Ni2Pd3 [C2/c], (110) surface by r²SCAN -> vacuum work function 4.75 eV